- TaAlRu3 (space group Cmcm): OFR2 atomic volume 14.3 Å³/atom
- CdZn3Se3Te (space group Pmm2): HISS+SOC atomic volume 25.5 Å³/atom
- L12 NbZn3: PBEsol electrical resistivity at 300 K 10.8 μΩ·cm
- PdFeOTe (space group No. 129), under uniaxial strain of -0.5% in the [110] direction: HSE06 (remark: doubtful: it relaxed to a cell whose proportions differ from the given one's by over 8%) calculated band gap Eg 0.00 eV
- MgNiO2 (magnesium nickel oxide) (space group No. 141): PBEsol+DMFT (remark: not the ground state) calculated band gap Eg 4.79 eV
- SnSeTe (space group No. 12): PBEsol formation energy per atom -0.21 eV/atom
- HfRhCuZn intermetallic (space group No. 119): LDA electronic density of states near the Fermi level (within about 0.2 eV) 0.402 states/eV per atom, mean carrier speed at the Fermi energy 2.509 10⁵ m/s
- Ru2AlSi (ruthenium aluminum silicide) (space group No. 225), under uniaxial strain of +0.5% in the [110] direction: PET-OMat-S (machine-learned potential) atomic volume 13.0 Å³/atom
- NaF3 (sodium fluoride) (space group No. 166): PET-MAD-S 1.6 (machine-learned potential) (remark: without LO-TO splitting) highest optical phonon frequency at Γ 475 cm-1
- γ′-TiNi3: AM05 (remark: without LO-TO splitting) highest optical phonon frequency at Γ 283 cm-1
- ordered NbW0.5Mo0.5 (space group No. 123): PBEsol K0 241 GPa
- HfSn2O6 (space group P-31m), -1.2% uniaxial strain along [0001]: LC-ωPBE (remark: without LO-TO splitting) highest optical phonon frequency at Γ 763 cm-1